Computed values

r²SCAN ΔSCF on r²SCAN+rVV10 geometries predicts that a surface O atom (bonded to 3 Hf, and to Si of the adsorbate; 0.5 Å below the adsorbate-free surface's top heavy atom) beside intact adsorbed SiH(NMe2)3 on clean m-HfO2(-111) (coverage 0.76 per nm²) (remark: its lab check passed, but had no case like this) has an O 1s binding energy (referenced to the vacuum level of the adsorbate-free surface, calibrated to one measured line) of 536.01 eV, an O 1s binding energy shift relative to the substrate peak of 0.53 eV, a ΔBE_initial(O 1s) vs. substrate peak of 0.22 eV and a final-state component of the O 1s CLS (referenced to the substrate line) of 0.31 eV.